Computed values

hydrogen in iridium with 100 ppm of titanium at 530°C by PBE with harmonic transition-state theory and trapping => log₁₀ Φ (Φ in mol·m⁻¹·s⁻¹·Pa^−0.5) -15.72